Relaxed structures from a DFT study of Au on Ge's site at the perfect screw dislocation in Ge (Fd-3m)

They can include metastable forms and reference structures, such as a clean host or a free molecule. Learned potentials proposed many of the starting structures, and made any amorphous part.

The defect in the dipole's cell (AuGe575, charge +1), relaxed in r2SCAN:
576
Lattice="21.2816 -19.7002 2.0054 20.7081 19.7002 -2.014 0 0 16.0607" pbc="T T T"
Ge 30.173 10.25 -1.004
Ge 27.842 9.47 -0.775
Ge 13.867 6.905 -0.664
Ge 13.872 9.365 -0.734
Ge 25.527 6.186 -0.565
Ge 16.188 10.207 -0.589
Ge 23.175 10.284 -0.571
Ge 16.184 12.669 -0.556
Ge 25.486 13.589 -0.61
Ge 18.555 6.138 -0.493
Ge 20.869 6.981 -0.482
Ge 20.857 9.442 -0.528
Ge 23.166 12.747 -0.517
Ge 18.499 13.509 -0.476
Ge 18.589 3.679 -0.345
Ge 18.471 15.968 -0.336
Ge 20.777 16.821 -0.313
Ge 20.707 19.276 -0.052
Ge 14.19 -0.473 0.048
Ge 16.448 0.379 -0.034
Ge 40.797 0.403 0.005
Ge 5.836 0.47 0.086
Ge 25.749 -3.668 0.404
Ge 14.114 -2.937 0.374
Ge 5.714 2.92 0.375
Ge 36.089 3.649 0.412
Ge 30.236 0.479 0.508
Ge 28.075 -2.831 0.55
Ge 33.759 2.824 0.582
Ge 8.047 3.671 0.628
Ge 11.825 -6.295 0.748
Ge 11.834 -3.874 0.669
Ge 8.046 6.151 0.73
Ge 30.464 -6.961 0.861
Ge 31.355 6.972 0.881
Ge 10.36 9.423 1.002
Ge 31.356 9.434 0.955
Ge 9.471 -6.987 1.084
Ge 10.361 6.953 1.086
Ge 32.771 -6.129 1.19
Ge 29.011 6.248 1.2
Ge 12.693 10.207 1.218
Ge 32.744 -3.617 1.264
Ge 29.002 3.811 1.284
Ge 26.676 10.286 1.279
Ge 26.674 12.756 1.345
Ge 7.061 -2.774 1.438
Ge 12.754 2.798 1.402
Ge 15.053 6.105 1.39
Ge 17.362 9.402 1.435
Ge 24.35 9.468 1.418
Ge 15.007 13.493 1.434
Ge 15.072 3.644 1.547
Ge 22.043 6.165 1.533
Ge 17.372 6.942 1.487
Ge 24.36 7.007 1.451
Ge 19.679 10.243 1.479
Ge 19.667 12.701 1.525
Ge 21.98 13.545 1.515
Ge 4.748 -3.642 1.564
Ge 35.088 -2.911 1.576
Ge 26.716 2.908 1.589
Ge 10.754 -0.568 1.677
Ge 19.764 2.856 1.698
Ge 22.071 3.704 1.673
Ge 21.947 16.002 1.664
Ge 34.963 -0.453 1.894
Ge 26.688 0.443 1.907
Ge 17.543 -0.452 2.034
Ge 24.411 -0.407 1.986
Ge 2.284 0.437 1.989
Ge 12.971 0.37 1.964
Ge 19.846 0.401 1.978
Ge 37.3 0.384 1.997
Ge 6.972 -0.34 2.118
Ge 20.033 -16.841 2.28
Ge 22.342 -15.987 2.301
Ge 22.237 -3.697 2.3
Ge 17.595 -2.91 2.277
Ge 24.548 -2.851 2.345
Ge 22.319 -13.527 2.437
Ge 19.957 -6.996 2.439
Ge 22.273 -6.156 2.448
Ge 15.286 -3.754 2.383
Ge 37.255 2.83 2.368
Ge 4.542 3.738 2.388
Ge 17.664 -12.756 2.483
Ge 24.635 -12.687 2.512
Ge 17.65 -10.294 2.532
Ge 24.634 -10.225 2.545
Ge 19.97 -9.457 2.487
Ge 15.3 -6.211 2.525
Ge 15.339 -13.585 2.579
Ge 26.957 -6.922 2.617
Ge 10.623 -2.893 2.616
Ge 12.984 -9.496 2.739
Ge 26.952 -9.382 2.684
Ge 12.986 -7.044 2.743
Ge 29.314 -3.65 2.684
Ge 32.55 3.677 2.696
Ge 29.295 -6.125 2.81
Ge 9.201 3.007 2.762
Ge 32.544 6.14 2.823
Ge 9.102 0.597 3.05
Ge 30.173 10.268 3.019
Ge 30.095 0.629 3.091
Ge 33.974 -7.031 3.206
Ge 8.297 -6.13 3.161
Ge 11.55 6.114 3.164
Ge 8.313 -3.655 3.283
Ge 31.626 -2.869 3.337
Ge 30.195 3.043 3.252
Ge 11.553 3.643 3.312
Ge 27.849 7.006 3.273
Ge 13.865 9.4 3.279
Ge 27.846 9.472 3.262
Ge 13.873 6.934 3.352
Ge 16.188 10.218 3.423
Ge 23.172 10.275 3.441
Ge 25.481 13.575 3.392
Ge 18.547 6.13 3.519
Ge 25.526 6.196 3.456
Ge 20.864 6.975 3.528
Ge 20.853 9.434 3.485
Ge 16.178 12.678 3.455
Ge 23.163 12.735 3.494
Ge 18.494 13.517 3.539
Ge 36.27 -3.745 3.579
Ge 3.541 -2.839 3.631
Ge 16.264 2.819 3.615
Ge 25.545 3.737 3.59
Ge 38.581 -2.908 3.692
Ge 23.24 2.89 3.703
Ge 18.577 3.67 3.665
Ge 18.467 15.976 3.681
Ge 20.772 16.826 3.706
Ge 38.53 -0.452 3.949
Ge 27.956 -0.341 3.911
Ge 3.376 -0.395 3.987
Ge 21.014 -0.422 4.013
Ge 16.31 0.372 3.988
Ge 23.303 0.435 3.977
Ge 33.976 0.386 4.039
Ge 40.832 0.402 3.995
Ge 20.695 19.278 3.994
Ge 13.99 -0.488 4.098
Ge 5.633 0.458 4.066
Ge 23.518 -16.81 4.28
Ge 18.864 -16.025 4.326
Ge 18.764 -3.729 4.301
Ge 21.072 -2.877 4.276
Ge 18.791 -6.187 4.441
Ge 25.745 -3.645 4.42
Ge 14.111 -2.937 4.388
Ge 31.773 -0.57 4.36
Ge 5.711 2.92 4.392
Ge 36.069 3.651 4.441
Ge 18.833 -13.564 4.468
Ge 25.807 -13.505 4.522
Ge 21.151 -12.721 4.455
Ge 21.141 -10.259 4.497
Ge 23.461 -9.419 4.536
Ge 16.476 -7.024 4.52
Ge 23.453 -6.956 4.482
Ge 28.062 -2.785 4.536
Ge 14.17 -12.775 4.638
Ge 16.482 -9.483 4.557
Ge 25.773 -6.112 4.578
Ge 11.778 -3.687 4.646
Ge 33.748 2.811 4.597
Ge 28.129 -12.689 4.694
Ge 14.166 -10.32 4.699
Ge 28.129 -10.231 4.707
Ge 11.779 -6.166 4.75
Ge 7.991 3.858 4.683
Ge 8.002 6.277 4.761
Ge 30.468 -6.988 4.884
Ge 31.352 6.967 4.896
Ge 30.459 -9.449 4.959
Ge 10.366 9.424 5.019
Ge 31.354 9.431 4.967
Ge 9.464 -6.965 5.111
Ge 10.357 6.965 5.095
Ge 32.822 -6.295 5.21
Ge 32.831 -3.873 5.279
Ge 29.033 6.177 5.252
Ge 12.697 10.201 5.265
Ge 26.66 10.308 5.293
Ge 7.072 -2.817 5.419
Ge 12.765 2.76 5.449
Ge 29.03 3.708 5.363
Ge 15.049 6.096 5.403
Ge 17.361 9.401 5.448
Ge 24.344 9.469 5.436
Ge 26.658 12.766 5.363
Ge 22.036 6.17 5.546
Ge 17.37 6.938 5.502
Ge 24.35 7.009 5.47
Ge 19.681 10.242 5.492
Ge 19.669 12.703 5.536
Ge 15.014 13.484 5.461
Ge 21.987 13.547 5.527
Ge 4.753 -3.664 5.564
Ge 35.108 -2.935 5.597
Ge 26.708 2.923 5.609
Ge 15.08 3.627 5.567
Ge 9.068 0.55 5.692
Ge 19.756 2.859 5.709
Ge 22.062 3.712 5.685
Ge 21.955 16.008 5.675
Ge 35.187 -0.472 5.946
Ge 26.802 0.473 5.912
Ge 17.541 -0.455 5.998
Ge 6.851 -0.389 5.98
Ge 24.494 -0.39 6.008
Ge 19.825 0.404 5.964
Ge 37.445 0.377 6.021
Ge 12.855 0.326 6.129
Ge 2.285 0.434 6.057
Ge 20.045 -16.845 6.293
Ge 22.351 -15.995 6.311
Ge 22.245 -3.691 6.319
Ge 17.587 -2.909 6.282
Ge 15.282 -3.757 6.401
Ge 24.556 -2.838 6.368
Ge 37.278 2.821 6.373
Ge 4.539 3.737 6.401
Ge 22.326 -13.535 6.451
Ge 17.66 -12.752 6.502
Ge 24.641 -12.694 6.526
Ge 17.651 -10.292 6.55
Ge 19.969 -9.453 6.505
Ge 19.959 -6.994 6.459
Ge 15.3 -6.214 6.531
Ge 22.275 -6.151 6.466
Ge 15.342 -13.589 6.606
Ge 24.632 -10.235 6.559
Ge 26.949 -6.956 6.624
Ge 9.201 2.875 6.63
Ge 12.978 -9.489 6.725
Ge 26.958 -9.421 6.691
Ge 12.978 -7.03 6.707
Ge 29.267 -3.671 6.666
Ge 32.507 3.645 6.724
Ge 29.272 -6.141 6.814
Ge 10.625 -3.02 6.779
Ge 32.523 6.119 6.837
Ge 31.727 -0.629 6.967
Ge 30.171 10.259 7.032
Ge 10.726 -0.611 7.063
Ge 8.276 -6.125 7.188
Ge 31.621 -3.041 7.206
Ge 11.529 6.108 7.173
Ge 33.982 -7.047 7.275
Ge 8.274 -3.656 7.333
Ge 11.513 3.635 7.296
Ge 27.829 7.042 7.259
Ge 13.871 9.365 7.297
Ge 27.836 9.49 7.26
Ge 30.192 2.889 7.368
Ge 13.867 6.906 7.367
Ge 16.188 10.207 7.441
Ge 25.487 13.585 7.421
Ge 18.556 6.14 7.538
Ge 25.521 6.197 7.469
Ge 20.871 6.981 7.549
Ge 20.857 9.442 7.503
Ge 23.176 10.283 7.46
Ge 16.183 12.668 7.475
Ge 23.166 12.746 7.514
Ge 36.279 -3.759 7.599
Ge 3.561 -2.844 7.637
Ge 16.285 2.829 7.641
Ge 25.534 3.74 7.612
Ge 18.497 13.508 7.556
Ge 38.582 -2.912 7.718
Ge 23.227 2.893 7.713
Ge 18.592 3.682 7.687
Ge 18.469 15.966 7.698
Ge 20.775 16.82 7.719
Ge 33.851 0.318 7.897
Ge 38.541 -0.46 8.012
Ge 3.509 -0.395 8.014
Ge 20.975 -0.422 8.01
Ge 27.837 -0.394 8.023
Ge 16.455 0.383 7.997
Ge 23.271 0.436 7.96
Ge 40.816 0.405 8.036
Ge 20.699 19.274 7.99
Ge 14.195 -0.471 8.08
Ge 5.83 0.468 8.118
Ge 23.514 -16.808 8.307
Ge 18.872 -16.021 8.336
Ge 18.753 -3.726 8.312
Ge 21.058 -2.876 8.285
Ge 30.047 0.562 8.274
Ge 25.745 -3.668 8.433
Ge 14.116 -2.934 8.404
Ge 5.712 2.918 8.406
Ge 36.07 3.624 8.438
Ge 18.841 -13.563 8.48
Ge 25.809 -13.505 8.546
Ge 21.154 -12.721 8.466
Ge 21.143 -10.263 8.51
Ge 23.46 -9.423 8.55
Ge 16.464 -7.027 8.536
Ge 23.45 -6.964 8.497
Ge 18.78 -6.186 8.454
Ge 16.472 -9.487 8.572
Ge 25.769 -6.13 8.588
Ge 28.062 -2.825 8.571
Ge 33.756 2.755 8.566
Ge 14.148 -12.771 8.652
Ge 14.145 -10.303 8.711
Ge 11.836 -3.872 8.7
Ge 8.045 3.669 8.659
Ge 28.122 -12.669 8.759
Ge 28.125 -10.217 8.751
Ge 11.826 -6.291 8.78
Ge 8.045 6.149 8.761
Ge 30.462 -6.981 8.89
Ge 31.351 6.972 8.915
Ge 30.462 -9.446 8.973
Ge 10.359 9.418 9.033
Ge 31.358 9.435 8.986
Ge 9.472 -6.981 9.116
Ge 10.36 6.951 9.117
Ge 32.785 -6.2 9.23
Ge 28.999 6.277 9.245
Ge 32.788 -3.737 9.308
Ge 28.992 3.857 9.327
Ge 12.694 10.193 9.262
Ge 26.676 10.29 9.32
Ge 12.755 2.801 9.433
Ge 15.052 6.109 9.423
Ge 26.674 12.759 9.38
Ge 7.061 -2.775 9.469
Ge 17.372 6.944 9.519
Ge 24.359 7.01 9.49
Ge 17.361 9.403 9.467
Ge 24.35 9.471 9.452
Ge 19.679 10.242 9.511
Ge 15.007 13.485 9.471
Ge 21.98 13.544 9.546
Ge 4.748 -3.644 9.594
Ge 35.102 -2.94 9.606
Ge 26.713 2.918 9.615
Ge 15.073 3.647 9.579
Ge 22.043 6.167 9.567
Ge 19.666 12.701 9.557
Ge 10.756 -0.565 9.706
Ge 19.765 2.857 9.732
Ge 22.073 3.706 9.71
Ge 21.946 16.003 9.695
Ge 35.006 -0.489 9.911
Ge 26.633 0.454 9.945
Ge 24.376 -0.398 10.022
Ge 2.276 0.434 10.028
Ge 12.973 0.373 9.994
Ge 19.849 0.403 10.019
Ge 37.312 0.372 10.015
Ge 17.545 -0.451 10.069
Ge 6.971 -0.34 10.149
Ge 20.039 -16.841 10.312
Ge 22.343 -15.987 10.331
Ge 22.231 -3.7 10.327
Ge 17.596 -2.909 10.309
Ge 15.287 -3.753 10.414
Ge 24.534 -2.846 10.367
Ge 37.254 2.821 10.392
Ge 4.541 3.735 10.42
Ge 22.321 -13.529 10.468
Ge 17.655 -12.765 10.512
Ge 24.634 -12.69 10.542
Ge 19.965 -9.462 10.516
Ge 19.953 -7.001 10.469
Ge 22.267 -6.158 10.476
Ge 15.334 -13.607 10.605
Ge 17.647 -10.303 10.562
Ge 24.632 -10.23 10.574
Ge 26.951 -6.933 10.642
Ge 15.301 -6.21 10.555
Ge 10.625 -2.89 10.646
Ge 26.948 -9.389 10.711
Ge 29.304 -3.672 10.694
Ge 32.549 3.636 10.7
Ge 12.985 -9.494 10.77
Ge 12.987 -7.043 10.774
Ge 29.285 -6.139 10.829
Ge 9.2 3.008 10.793
Ge 32.545 6.107 10.84
Ge 30.121 0.568 10.875
Ge 30.174 10.266 11.05
Ge 9.102 0.598 11.078
Ge 8.298 -6.127 11.194
Ge 30.204 2.974 11.233
Ge 11.55 6.116 11.196
Ge 33.977 -7.052 11.254
Ge 8.314 -3.652 11.315
Ge 31.627 -2.939 11.296
Ge 11.552 3.644 11.343
Ge 27.854 7.006 11.323
Ge 13.864 9.4 11.32
Ge 27.847 9.472 11.306
Ge 13.873 6.933 11.389
Ge 25.482 13.576 11.426
Ge 25.529 6.196 11.493
Ge 20.854 9.435 11.517
Ge 16.189 10.216 11.458
Ge 23.171 10.276 11.474
Ge 16.177 12.676 11.491
Ge 23.163 12.737 11.526
Ge 36.265 -3.756 11.617
Ge 16.265 2.819 11.646
Ge 25.556 3.736 11.626
Ge 18.547 6.13 11.551
Ge 20.863 6.974 11.562
Ge 18.493 13.516 11.571
Ge 38.573 -2.911 11.728
Ge 3.542 -2.841 11.662
Ge 23.248 2.89 11.74
Ge 18.578 3.67 11.698
Ge 18.462 15.977 11.715
Ge 20.769 16.824 11.738
Ge 27.997 -0.338 11.876
Ge 38.49 -0.456 11.996
Ge 3.376 -0.396 12.021
Ge 33.929 0.347 12.015
Ge 16.311 0.372 12.021
Ge 23.312 0.435 12.032
Ge 40.805 0.397 12.042
Ge 20.687 19.279 12.026
Ge 13.99 -0.488 12.13
Ge 21.022 -0.42 12.058
Ge 5.634 0.457 12.098
Ge 31.735 -0.651 12.2
Ge 23.517 -16.811 12.313
Ge 18.766 -3.729 12.333
Ge 21.074 -2.877 12.308
Ge 18.857 -16.028 12.354
Ge 25.737 -3.646 12.432
Ge 14.112 -2.937 12.419
Ge 5.711 2.921 12.424
Ge 18.832 -13.567 12.496
Ge 21.148 -12.723 12.484
Ge 21.14 -10.261 12.526
Ge 16.475 -7.028 12.55
Ge 23.451 -6.957 12.509
Ge 18.79 -6.189 12.471
Ge 28.048 -2.78 12.53
Ge 36.056 3.639 12.463
Ge 25.807 -13.506 12.552
Ge 16.479 -9.488 12.586
Ge 23.459 -9.421 12.565
Ge 25.77 -6.114 12.6
Ge 33.741 2.782 12.614
Ge 14.164 -12.787 12.661
Ge 28.128 -12.691 12.725
Ge 14.164 -10.33 12.726
Ge 28.127 -10.232 12.736
Ge 11.778 -3.686 12.676
Ge 7.991 3.858 12.715
Ge 11.78 -6.165 12.78
Ge 8.002 6.279 12.792
Ge 30.46 -6.989 12.909
Ge 31.361 6.949 12.916
Ge 30.456 -9.452 12.99
Ge 31.356 9.418 12.992
Ge 9.465 -6.966 13.142
Ge 10.356 6.967 13.127
Ge 10.364 9.43 13.051
Ge 32.808 -6.296 13.248
Ge 32.801 -3.867 13.292
Ge 29.057 6.123 13.278
Ge 12.692 10.213 13.303
Ge 26.661 10.308 13.329
Ge 29.075 3.629 13.382
Ge 15.05 6.092 13.436
Ge 26.658 12.767 13.397
Ge 7.073 -2.816 13.45
Ge 12.763 2.76 13.479
Ge 17.37 6.936 13.534
Ge 24.351 7.007 13.502
Ge 17.362 9.399 13.48
Ge 24.345 9.469 13.467
Ge 19.681 10.242 13.523
Ge 15.012 13.489 13.495
Ge 4.755 -3.662 13.596
Ge 35.083 -2.943 13.63
Ge 26.733 2.906 13.638
Ge 15.079 3.623 13.597
Ge 22.037 6.169 13.579
Ge 19.671 12.704 13.567
Ge 21.987 13.549 13.558
Ge 9.07 0.551 13.72
Ge 19.758 2.858 13.741
Ge 22.066 3.709 13.718
Ge 21.958 16.01 13.705
Ge 26.902 0.459 13.938
Ge 17.541 -0.456 14.032
Ge 35.057 -0.487 13.999
Ge 6.855 -0.388 14.012
Ge 24.56 -0.39 14.045
Ge 19.827 0.402 14.002
Ge 2.282 0.434 14.09
Ge 37.358 0.367 14.077
Ge 12.852 0.325 14.158
Ge 20.037 -16.846 14.322
Ge 22.346 -15.999 14.343
Ge 22.254 -3.688 14.349
Ge 17.588 -2.911 14.314
Ge 15.282 -3.758 14.432
Ge 24.57 -2.84 14.396
Ge 37.258 2.819 14.402
Ge 4.539 3.739 14.433
Ge 22.324 -13.535 14.48
Ge 17.655 -12.757 14.528
Ge 19.969 -9.454 14.534
Ge 19.961 -6.993 14.489
Ge 22.279 -6.15 14.495
Ge 15.337 -13.598 14.631
Ge 24.642 -12.696 14.557
Ge 17.65 -10.295 14.579
Ge 24.632 -10.233 14.588
Ge 26.945 -6.95 14.649
Ge 15.3 -6.217 14.561
Ge 26.96 -9.422 14.72
Ge 12.977 -7.034 14.737
Ge 29.224 -3.659 14.66
Ge 9.202 2.875 14.661
Ge 12.979 -9.495 14.752
Ge 29.275 -6.142 14.845
Ge 10.625 -3.02 14.809
Au 31.619 -0.484 14.758
Ge 32.532 3.648 14.752
Ge 32.53 6.122 14.866
Ge 10.723 -0.611 15.094
Ge 8.276 -6.126 15.219
Ge 31.552 -2.956 15.168
Ge 11.53 6.109 15.204
Ge 33.973 -7.025 15.314
Ge 11.513 3.635 15.327
Ge 27.843 7.013 15.276
Ge 8.274 -3.656 15.364
Ge 30.256 2.795 15.402
Ge 36.263 -3.752 15.632
Ge 25.548 3.726 15.636
Ge 3.563 -2.842 15.667
Ge 16.283 2.826 15.67
Ge 23.238 2.887 15.742
Ge 38.571 -2.912 15.751
Ge 38.507 -0.458 16.042
Ge 3.516 -0.393 16.042
Ge 20.995 -0.422 16.04
Ge 23.305 0.429 15.986
Ge 33.731 0.396 16.01
Ge 27.976 -0.394 16.073
Ge 23.512 -16.806 16.337
Ge 18.758 -3.724 16.343
Ge 21.067 -2.877 16.316
Ge 18.863 -16.028 16.365
Ge 18.834 -13.566 16.509
Ge 21.152 -12.725 16.496
Ge 21.141 -10.263 16.539
Ge 23.451 -6.962 16.527
Ge 18.783 -6.185 16.485
Ge 25.81 -13.501 16.578
Ge 16.475 -9.486 16.602
Ge 23.461 -9.424 16.58
Ge 16.466 -7.025 16.566
Ge 25.775 -6.132 16.619
Ge 14.153 -12.769 16.678
Ge 14.147 -10.301 16.739
Ge 28.124 -12.665 16.79
Ge 28.127 -10.208 16.782
Ge 30.465 -9.435 17.006
